DFT results

Within DFT (PBE), CaMgF4 [Cmc21] (at 4 GPa) is found to have an electron effective mass of 0.62 electron masses.
Within RPBE, YGa2Al3N6 [P3m1] is found to have an electron effective mass of 0.26 electron masses.
Within r²SCAN+rVV10, alpha-lead tetrafluorostannate [P4/nmm, no. 129] is found to have an electron effective mass of 0.65 electron masses.
Li6CdO4 [P42/nmc] (on the lattice of Li6ZnO4) was studied in DFT (PBE), where its electron effective mass equals 0.57 electron masses.